rubidium hexachlorozirconate (Rb2ZrCl6) (R-3, #148), (11-20) plane strained biaxially by +3.6%, remaining dimensions unchanged by PET-MAD-S 1.6+D3(BJ) (machine-learned potential) => strain energy 6.607 meV atom⁻¹, average of the two in-plane principal stresses (tension taken as positive) 0.884 GPa
CaAgRhH6 (F-43m, #216), uniaxial ε_[001] = +1.5%, ε⊥ = 0 by PET-OMat-S (machine-learned potential) => strain energy 0.558 meV atom⁻¹, σ (uniaxial, tension positive) 1.253 GPa
Cs2BaCaZnSe4 (Cm, #8), (010) plane strained biaxially by +3% by PET-OMAD-S (machine-learned potential) => strain energy 5.056 meV atom⁻¹, average of the two in-plane principal stresses (tension taken as positive) 0.703 GPa
ordered Hf0.5Zr0.5O2 (P-4m2, #115), under +3% shear between [001] and [110] by DFT-PBEsol => strain energy 0.925 meV atom⁻¹, τ 0.912 GPa
ReB2 (R-3m), +1.6% biaxial strain in the (10-10) plane, other dimensions held by PET-OMAD-S (machine-learned potential) => strain energy 10.27 meV atom⁻¹, average of the two in-plane principal stresses (tension taken as positive) 11.35 GPa
tetragonal strontium titanium oxide (I4/mcm, #140), uniaxial strain ε = +2% along [100] by rigid-ion Morse (force field) (remark: doubtful) => strain energy 3.677 meV atom⁻¹, σ (uniaxial, tension positive) 4.811 GPa
hexagonal cadmium(II) telluride, (11-20) plane strained biaxially by +0.75% by PET-OMat-S (machine-learned potential) => strain energy 0.683 meV atom⁻¹, average of the two in-plane principal stresses (tension taken as positive) 0.400 GPa
MgZn5S3Se3 (P3m1), +2.4% biaxial strain in the (0001) plane by OFR2 => strain energy 10.28 meV atom⁻¹, average of the two in-plane principal stresses (tension taken as positive) 3.170 GPa
Pb2SnSSe2 (P-3m1, #164), (10-10) plane strained biaxially by +2%, remaining dimensions unchanged by BEEF-vdW => strain energy 7.437 meV atom⁻¹, average of the two in-plane principal stresses (tension taken as positive) 1.980 GPa
Ba4Zr3PbO12 (Im-3m, #229), uniaxial strain ε = +0.8% along [111] by DFT-r2SCAN => strain energy 0.638 meV atom⁻¹, σ (uniaxial, tension positive) 1.693 GPa
B20 RuGe (P2_13, #198), uniaxial ε_[001] = -3%, ε⊥ = 0 by DFT-PBEsol => strain energy 12.11 meV atom⁻¹, σ (uniaxial, tension positive) -9.734 GPa
β-gallia, (001) plane strained biaxially by -4.5% by GFN1-xTB (tight binding) => strain energy 37.46 meV atom⁻¹, average of the two in-plane principal stresses (tension taken as positive) -12.37 GPa
Zn2SiO4 (I-42m), +0.5% uniaxial strain along [001] by DFT-PBEsol => strain energy 0.030 meV atom⁻¹, σ (uniaxial, tension positive) 0.237 GPa
SnSi2 (I-4m2, #119), (001) plane strained biaxially by +1% by DFT-PBEsol => strain energy 1.659 meV atom⁻¹, average of the two in-plane principal stresses (tension taken as positive) 1.153 GPa
ZrNbGe2Sb2 (P4mm, #99), (001) plane strained biaxially by -3%, remaining dimensions unchanged by MACE-MPA-0 (machine-learned potential) => strain energy 43.48 meV atom⁻¹, average of the two in-plane principal stresses (tension taken as positive) -12.56 GPa
TiSi4C5 (I-4, #82), (001) plane strained biaxially by +3.6%, remaining dimensions unchanged by MS0 => strain energy 39.27 meV atom⁻¹, average of the two in-plane principal stresses (tension taken as positive) 15.05 GPa
wurtzite zinc telluride (P6_3mc, #186), (10-10) plane strained biaxially by +2.4% by vdW-DF3-opt1 => strain energy 7.909 meV atom⁻¹, average of the two in-plane principal stresses (tension taken as positive) 2.126 GPa
ordered GaP0.5As0.5 (P3m1, #156), (0001) plane strained biaxially by -1% by WC => strain energy 2.577 meV atom⁻¹, average of the two in-plane principal stresses (tension taken as positive) -1.879 GPa
InAlSTe (Pm), +1% biaxial strain in the (001) plane by DFT-PBEsol => strain energy 0.697 meV atom⁻¹, average of the two in-plane principal stresses (tension taken as positive) 0.435 GPa
2H-carborundum, (11-20) plane strained biaxially by +0.75% by Tersoff (force field) => strain energy 2.008 meV atom⁻¹, average of the two in-plane principal stresses (tension taken as positive) 4.199 GPa
AgCd2AlTe4 (I-42m), +1.5% biaxial strain in the (001) plane by TM => strain energy 1.397 meV atom⁻¹, average of the two in-plane principal stresses (tension taken as positive) 0.491 GPa
LaScTa2O8 (C2, #5), (100) plane strained biaxially by -2% by PET-MAD-S 1.6+D3(BJ) (machine-learned potential) => strain energy 9.395 meV atom⁻¹, average of the two in-plane principal stresses (tension taken as positive) -6.384 GPa
Al4N3P (P-43m), +2.25% biaxial strain in the (001) plane, other dimensions held by vdW-DF-cx => strain energy 12.50 meV atom⁻¹, average of the two in-plane principal stresses (tension taken as positive) 6.585 GPa
BaIn2TeSe3 (C2), -2% biaxial strain in the (100) plane by rev-vdW-DF2 => strain energy 4.149 meV atom⁻¹, average of the two in-plane principal stresses (tension taken as positive) -1.019 GPa